Simulation summary

With r²SCAN with HSE06 band edges, we obtain for N(i) in baddeleyite-type tantalum oxynitride (remark: further charges may be stable) a full width at half maximum of the emission band at 300 K for electron capture at charge 0 of 0.59 eV.
Calculations on the (001) surface of Cs2WS4 in Pnma (ending in Cs over 2 S) with r²SCAN+rVV10 yield a Δz of surface Cs (positive away from the slab center) of 0.03 Å.
With r²SCAN with HSE06 band edges, we obtain for H(i) in In2GeS4 in Pnma, orthorhombic (at the chemical potential limit most favorable to the defect) a formation energy E_f of the defect with charge +1 for a Fermi level at the top of the valence band of 0.54 eV and a formation energy E_f of the defect with charge -1 for a Fermi level at the top of the valence band of 2.71 eV.
Calculations on a random solid solution of (Lu0.9Sc0.1)2Si2O7 in C2/m, monoclinic with r²SCAN yield a cell volume per atom of 12.4 Å^3/atom.